Computed values

| compound | symmetry | system | theory | remark | result |
|---|---|---|---|---|---|
| gas-phase protolysis MoHCp(CO)3 + HCl → MoCpCl(CO)3 + H2 | - | - | transition-state theory with Eckart tunneling on ωB97M-V//ωB97X-D3(BJ) | this method missed its lab check on rates | log₁₀ of the second-order rate constant (cm³ molecule⁻¹ s⁻¹) in the infinite-pressure limit at 100 °C -33.1; log₁₀ of the second-order rate constant (cm³ molecule⁻¹ s⁻¹) in the infinite-pressure limit at 200 °C -28.7; log₁₀ of the second-order rate constant (cm³ molecule⁻¹ s⁻¹) in the infinite-pressure limit at 300 °C -25.9; log₁₀ of the second-order rate constant (cm³ molecule⁻¹ s⁻¹) in the infinite-pressure limit at 400 °C -23.9 |
| hexagonal WC | P-6m2 | potassium diffusion via vacancies, occupying the W lattice site, associated with a missing W atom | r2SCAN | - | q_Bader(K) at the transition state 0.56 e; local magnetic moment on K in the transition state 0 μB; saddle-point relaxation volume 9.0 Å^3; shortest K–C separation in the transition-state geometry 2.39 Å; shortest K–W separation in the transition-state geometry 2.75 Å |
| CH3CHI on Cl/Ir(111) at an Cl precoverage of 7.8 atoms/nm² | - | simulation cell of 1.03 nm² in the surface plane | rev-vdW-DF2 | the search may have missed a lower arrangement of the layer | nearest surface Ir distance from adsorbate C 2.10 Å; nearest surface Ir distance from adsorbate I 2.65 Å; d_max(C-H) within the adsorbate 1.10 Å; r(C–C) within the adsorbate 1.52 Å; C–I bond distance in the adsorbate 2.22 Å |
| Mo(110)/w-Al0.67Sc0.33N(0001)/Mo(110) capacitor in short circuit | - | 8 cation planes thick, ordered alloy with zigzag chains of the rarer cation, bcc Mo strained to fit the film, abrupt single-domain model, with 1/3 N added for each outermost cation at its top interface, polarized toward the top interface | RPBE on r2SCAN+rVV10 geometries | not checked against measurements | n-type Schottky barrier shift at the top interface with respect to the stoichiometric case 0.14 eV |
| amorphous mixed oxide of indium, gallium and zinc in the atomic proportions 1:1:2 | - | O atom (bonded to 2 In and 2 Zn; 3.82 Å from the defect) at an O vacancy (charge 0; the missing O was bonded to 1 In and 2 Zn; nearest metals Zn at 1.6 Å, Zn at 1.6 Å, In at 2.1 Å, Zn at 2.8 Å and In at 3.0 Å) | r2SCAN | such values missed their lab check; a learned potential made the glass | nuclear quadrupole coupling constant C_Q of ¹⁷O 2.28 MHz; electric-field-gradient (EFG) asymmetry η 0.48 |
| solute Si at the coherent Ir(111)/Ru(0001) heterointerface | - | A = 0.77 nm² per solute, coincidence lattice of 1:1 surface meshes, azimuthal rotation 0°, Ru strained by 0.5% and 0.5% | r2SCAN | not checked against measurements; an idealized interface, with no sites tried inside the Ru; the conductor would break within itself first | E_seg,FS (solute, bulk Ir substitutional site to Ir fracture surface, negative if bound) -0.93 eV |
| Mn substituting for Ru at the coincidence interface of RuAl(110) with Si-terminated 3C-SiC(111) | - | substituting for Ru 3.2 Å from the interface plane, one solute atom per 1.64 nm², matched at 13:20 surface cells, rotated by 16.1°, SiC strained by 0.8% and -1.3% | r2SCAN | not checked against measurements; an idealized interface, with no sites tried inside the SiC | solute segregation energy, referenced to a substitutional site in bulk RuAl (negative values favour segregation) 0.04 eV |
| otherwise hydrogen-covered silicon (001)-(2×1) surface | - | reaction GeH3SiH3(g) → GeH3* + SiH3* (dissociative adsorption) at neighbouring atoms of two dimers in one row (bare Si and bare Si), 2.36 nm² slab cell | transition-state theory on HSE06-D3(BJ)//r2SCAN+rVV10 | r2SCAN+rVV10 missed its lab check on barriers | log rate (base 10, s⁻¹ per free site) with the gas at 1 Torr as the initial state, at 400 °C 3.8; log rate (base 10, s⁻¹ per free site) with the gas at 1 Torr as the initial state, at 600 °C 3.2; log rate (base 10, s⁻¹ per free site) with the gas at 1 Torr as the initial state, at 800 °C 2.9; log rate (base 10, s⁻¹ per free site) with the gas at 1 Torr as the initial state, at 1000 °C 2.7; log10 k_ads→TS (k in s⁻¹) at 400 °C 10.6; log10 k_ads→TS (k in s⁻¹) at 600 °C 11.0 |